[HSE06] Y₃IrAl₃SnGe (P3), neutral carbon at an interstitial site, 27-atom simulation cell: DOS near E_F (about ±0.4 eV) = 0.259 states/eV per atom
[MACE-MPA-0 (machine-learned potential)] WRu₂Si (P4/mmm): bulk modulus B = 297 GPa
[BEEF-vdW] CaMnCl₄ (P2/m): magnetic moment per atom = 0.83 Bohr magnetons per atom
[r2SCAN] Ca₃Cu₇Ga₂ (C2/m): DOS near E_F (about ±0.4 eV) = 0.447 states/eV per atom
[SevenNet-0 (machine-learned potential)] CrPd₁₄Ag (P4/mmm), neutral palladium monovacancy (site 1 of 5), 32-atom cell, chemical potentials of the pure elements: energy of formation = 1.08 eV
[DD-RSH-CAM] calcium titanate-type MgAl₂O₄, palladium-on-aluminum substitution, on 1 of 12 sublattice sites (remark: doubtful): computed largest energy gap near the Fermi level = 4.868 eV
[HSE06] ordered CrW₀.₅Mo₀.₅C₂ (Pmm2), manganese-on-chromium substitution (site 2 of 2), on 1 of 8 sublattice sites: DOS near E_F (about ±0.4 eV) = 0.166 states/eV per atom
[HSE06+D3(BJ)] ZrSn3S7Te (P3m1), neutral Te-on-Sn antisite (site 3 of 3), 36-atom cell, from the pure elements (remark: doubtful: it includes the strain energy of another functional's geometry): energy of formation = 1.94 eV
[GAM] Fe₇Pt (Im3̄m): DOS near E_F (about ±0.4 eV) = 0.682 states/eV per atom, spin polarisation near the Fermi level = -60.83 %, largest local spin magnetic moment μ_spin = 2.860 Bohr magnetons
[v2-sregTM] Zn₃Ga₂Ge₃N₈ (Cmm2), bismuth-on-germanium substitution (site 2 of 2), on 1 of 6 sublattice sites: DOS near E_F (about ±0.4 eV) = 0.092 states/eV per atom
[PBEsol] BaNi₃P₂ (100) surface (C2/m), d_slab = 13.2 Å: computed band-gap energy = 0.00 eV
[r2SCAN] Mg₃RuZn₈ (P3m1), cadmium-on-magnesium substitution (next to 1 Mg, 3 Ru and 12 Zn), on 1 of 9 sublattice sites: DOS near E_F (about ±0.4 eV) = 0.235 states/eV per atom
[PBEsol] Cu₄ZnCoPb₂Se₈ (Amm2): formation energy = -0.23 eV per atom
[B1WC] Pb₂HfSnO₆ (R3): computed largest energy gap near the Fermi level = 4.028 eV, computed energy gap between occupied and unoccupied states = 4.028 eV
[HSE06] HfRuCoAl (110) surface (F4̄3m), d_slab = 4.3 Å: computed band-gap energy = 0.00 eV
[r2SCAN] IrPt₅Pd₄Si₅ (C2), dopants on nearby sites: unit-cell parameter a = 5.750 angstrom, unit-cell parameter b = 28.18 angstrom, c lattice constant = 5.653 angstrom, minimum distance between the two iridium atoms = 2.875 angstrom